DFT results

| compound | symmetry | system | functional | remark | E(compound) − E(competing-phase mixture) in BEEF-vdW [meV atom⁻¹] |
|---|---|---|---|---|---|
| lithium magnesium beryllium hydride LiMgBeH₅ | No. 2 | compare: mixture | BEEF-vdW against the same mixture | - | 4 |
| scandium zirconium chloride ScZr₃Cl₄ | No. 166 | compare: mixture | BEEF-vdW against the same mixture | - | 64 |
| sodium palladium carbide Na₂PdC₂ | No. 164 | compare: mixture | BEEF-vdW against the same mixture | - | 33 |
| NaSeO₃ | No. 11 | compare: mixture | BEEF-vdW against the same mixture | relaxed again to a volume 8% larger than its try's | 37 |
| tantalum beryllium boride Ta₄BeB₇ | No. 187 | compare: mixture | BEEF-vdW against the same mixture | - | 23 |
| MoAl₃ intermetallic | No. 12 | compare: mixture | BEEF-vdW against the same mixture | - | -6 |
| Pt₂In₃ intermetallic | No. 164 | compare: mixture | BEEF-vdW against the same mixture | - | 18 |
| ScNbAl₄ intermetallic | No. 216 | compare: mixture | BEEF-vdW against the same mixture | - | 29 |